We ran PBEsol on ordered In₀.₅Ga₀.₅P₀.₇₅As₀.₂₅ (R3m) (+1% uniaxial strain along [0001]) and found that its mean atomic volume is 23.5 Å³/atom.
When ZrMoN₂ (P6̄m2) is calculated with PBEsol, the mean atomic volume is 10.7 Å³/atom.